Calculations on Mg3Cu2Sn3 (Imm2) (compare: mixture) with RPBE yield a volume V from the Hammer–Hansen–Nørskov functional (RPBE) of 22.92 Å³/atom and a RPBE formation energy of -0.090 eV atom⁻¹. Calculations on Li6PbSi (P4/mmm) (compare: mixture) with RPBE yield a volume V from the Hammer–Hansen–Nørskov functional (RPBE) of 17.26 Å³/atom and a RPBE formation energy of -0.245 eV atom⁻¹. Calculations on Ho2CrO6 (C2/c) (compare: mixture) with RPBE (remark: 4f levels left out) yield a volume V from the Hammer–Hansen–Nørskov functional (RPBE) of 12.87 Å³/atom and a RPBE formation energy of -2.630 eV atom⁻¹.